formula; symmetry; case; functional; remark; result
the reaction HCOOH* → CHOH* + O* on Mo(110) precovered with 7.1 F per nm²; -; 1.12 nm² cell; harmonic transition-state theory on rev-vdW-DF2; "this method missed its lab check on clean surfaces' barriers; the layer rearranges into a higher form than its reference, and a lower one may exist; the barrier may be too high, as the path starts above the reactants' lowest state"; "log10(k_1/s⁻¹), forward step, T = 200 °C 8.4; log10(k_1/s⁻¹), forward step, T = 300 °C 9.3; log10(k_1/s⁻¹), forward step, T = 400 °C 9.9; log₁₀(k_−1/s⁻¹), reverse step, per site with θ = 1 for each reacting adsorbate, T = 300 °C 2.4"
Ga1 In1 O4 Zn1; P2/m; zinc–nitrogen defect pair (ZnGa–NO), Ga and Zn ordered in rows, charge +1, spin 1/2, on the O site with 2 Ga and 2 Zn at a mean 1.99 Å, about Cs symmetry, nucleus: Zn with 4 O at 1.91 to 2.01 Å, part of the defect, 3.16 Å from the atom with the most spin; HSE06; "this charge is never the stable one; the isotropic part lacks core polarization"; "zinc-67 hyperfine interaction along the principal axis of weakest coupling -0.08 MHz; zinc-67 hyperfine interaction along the principal axis of intermediate coupling strength -0.37 MHz; principal component of A(⁶⁷Zn) with the largest absolute value -0.37 MHz"
low quartz (SiO2); -; silver interstitial defect (Ag_i), charge +2, spin 1/2, about C2 symmetry, nucleus: O with 2 Si at 1.64 to 1.66 Å and 1 Ag at 2.41 Å, 2.41 Å from the atom with the most spin, mean of 2 alike; HSE06; -; p contribution to the site's PAW-sphere spin magnetisation 0.048 electrons
neutral Mn atom interacting with a neutral Nb atom in vacuum; -; lowest electronic state found, classical scattering by the repulsive part of the potential, by centre-of-mass energy; scalar-relativistic ωB97M-V; not checked against measurements; "elastic momentum-transfer cross section Q_m at 100 eV 3.48 Å²; elastic momentum-transfer cross section Q_m at 300 eV 2.30 Å²; elastic momentum-transfer cross section Q_m at 1000 eV 1.34 Å²; elastic momentum-transfer cross section Q_m at 3000 eV 0.695 Å²"